Calculated properties

Mg-Sc-Cu compound Mg$_2$Sc$_2$Cu in I4/mmm; r²SCAN; D(E) averaged from about 0.4 eV below to about 0.4 eV above E$_F$ 0.778 states/eV per atom
CdZn$_2$SeTe$_2$ in P2; PET-OMAD-S (machine-learned potential); B$_0$ 55 GPa
Sc-Ag-Cu-Al compound ScAgCuAl in F$\bar{4}$3m; LAK; D(E) averaged from about 0.2 eV below to about 0.2 eV above E$_F$ 0.366 states/eV per atom; ⟨v$_F$⟩ 5.964 10⁵ m/s
metallic silver (Ag), (111) plane strained biaxially by +3%; r²SCAN (remark: doubtful); strain energy per atom 14.45 meV/atom
Nb3Ru6Mn2Fe in Immm; PET-OMat-S (machine-learned potential); Hill shear modulus 86.94 GPa; E$_{Hill}$ 230.5 GPa; maximum phonon frequency at Γ (simulation cell) 236.1 cm⁻¹; ΔE$_{mix}$ vs. Fm$\bar{3}$m NbRu$_2$Fe and Fm$\bar{3}$m NbRu$_2$Mn -0.465 meV/atom; ν$_{VRH}$ 0.326; longitudinal wave velocity of the polycrystalline aggregate 5.881 km s⁻¹
Ti-W compound Ti$_3$W in Amm2; PET-OMat-S (machine-learned potential); formation enthalpy 0.0 eV atom⁻¹
BeZnSi$_2$As$_4$ in I$\bar{4}$2m; HISS; theoretical minimum direct band gap 1.654 eV
zirconium niobium vanadium nitride (Zr$_2$Nb$_2$VN$_5$) in P3m1, cell parameters taken from Ta$_2$Nb$_2$VN$_5$; r²SCAN; basal-plane ρ$_e$-ph at 300 K 24.96 μΩ cm; 300 K lattice-scattering resistivity along c 129.7 μΩ cm; electron-phonon interaction constant lambda 0.360; mean free path l$_e$ of conduction electrons at 300 K 7.273 nm